Computed values

(110)-oriented rock-salt MgO/CaO superlattice, repeating sequence of 1 then 1 cation planes, unstressed cell; PBEsol (remark: not checked against measurements); energy relative to 0.5 rock-salt MgO + 0.5 rock-salt CaO: 298.4 meV per formula unit